Calculated properties

| Formula | Symmetry | Case | Method | Theoretical VBM–CBM gap [eV] |
|---|---|---|---|---|
| In2GaTeSe2 | P3m1 | under uniaxial strain of +1.6% in the [11-20] direction | HISS | 0.95 |